compound & case & theory & remark & result \\
\hline
(101) surface of α-cristobalite SiO₂ with a single-silanol density of 4.9 nm⁻² & etch step (*NH)2(*O)SiF + H2O(g) → (*NH)2SiF(OH) + *OH (H2O breaking the Si-O back bond; NH in place of two of the site's O neighbours), 1.63 nm² surface cell & r2SCAN+rVV10 & charges from the smooth valence density & total Bader charge of the atoms that came from the gas (at the transition state) -0.07 e; total Bader charge of the atoms that came from the gas (with the products adsorbed) -0.12 e \\
N on O's site in amorphous InGaZnO4 (cooled at 270 K/ps) & at an O site originally bonded to Ga at 1.83 Å, Zn at 2.02 Å, In at 2.14 Å, In at 2.21 Å, Fermi level at the conduction band minimum, against ½N2 and ½O2 & r²SCAN & a learned potential made the glass; not checked against measurements, and a related check on crystals missed; a single hole may be bound too weakly; one site in one model & formation energy (charge 0) 4.89 eV \\